First-principles data

potassium cobalt fluoride K₂Co₂F₇ in Ama2 by HSE -> max abs(m) in Co atomic spheres 3.15 μB, max abs(m) in F atomic spheres 0.14 μB
La₄MgGa intermetallic in Pm by r²SCAN -> bulk modulus B 35 GPa
Sc₆Al₂ON in Fm3̄m by r²SCAN -> CIELAB lightness L* 79, CIE a* -3, CIELAB b* 0.00, metric chroma C*ab 3
TiPd₃Au₄ intermetallic in Immm by r²SCAN -> number of 3d electrons per titanium atom in filled states 2.7, centroid of the occupied Ti 3d PDOS (EF = 0) -2.70 eV, number of 4d electrons per palladium atom in filled states 9.3, centroid of the occupied Pd 4d PDOS (EF = 0) -2.98 eV, number of 5d electrons per gold atom in filled states 9.7, centroid of the occupied Au 5d PDOS (EF = 0) -4.42 eV
Hf₃PdAu₂Al₃ intermetallic in P6̄2m by r²SCAN -> CIELAB lightness L* 76, CIE a* 2, CIELAB b* -2, metric chroma C*ab 3
C₂₄H₂₆Br₂Si₂ in P1̄ by r²SCAN+rVV10 -> pressure derivative of the band gap -138 meV/GPa, calculated ∂Eg/∂(ln V) 1.20 eV, calculated change in the smallest direct energy gap per unit volumetric strain 0.33 eV, bulk modulus 8.7 GPa
Na₂GdIO₆ in P2₁/c by r²SCAN -> number of 5d electrons per gadolinium atom in filled states 1.2, gadolinium 5d band centre (filled states only, valence band top at zero) -2.88 eV, number of 4f electrons per gadolinium atom in filled states 7.1, gadolinium 4f band centre (filled states only, valence band top at zero) -2.14 eV, number of 5p electrons per iodine atom in filled states 1.4, iodine 5p band centre (filled states only, valence band top at zero) -5.82 eV
calcium neptunium oxide CaNp₄O₁₂ in C2/m by r²SCAN -> b-axis hole effective mass 22 m0, hole eff. mass (2° from ab-plane normal) 24 m0
Nb₃Se₄S₂ in P3m1 by r²SCAN+rVV10 -> DOS(EF) 0.37 per eV per atom
K2CdPt2O6 in C2/m by r²SCAN -> energy spacing of the two uppermost valence bands 0.25 eV
sodium bismuth plutonium telluride Na₃Bi₂PuTe₆ in C2/m by r²SCAN+rVV10 shifted to the HSE06 gap -> static index of refraction (electronic only) 2.95, high-frequency dielectric constant 8.69, real part of the complex refractive index at 589 nm 3.34, birefringence Δn at long wavelengths 0.222, birefringence Δn at 589 nm 0.366, direct-transition absorption onset at α = 1 × 10⁴ cm⁻¹ 2.18 eV
YSc2Ga9 in P4/mmm by r²SCAN -> DOS(EF) 0.41 per eV per atom